| compound | system | method | remark | initial-state Bader charge of Si (no core hole) [e] | Si Bader charge (core-hole state, incl. hole charge) [e] |
|---|---|---|---|---|---|
| silicon (100) surface in the 2×1 reconstruction with one fluorine atom bonded to each dimer atom | surface Si atom (bonded to F and 2 Si, and to C of the adsorbate; 1.4 Å below the adsorbate-free surface's top heavy atom) beside reacted pyridine (inserted into a surface Si-Si bond), adsorption density 0.85 nm⁻² | r2SCAN on r2SCAN+rVV10 geometries | other products may be lower | 1.44 | 0.29 |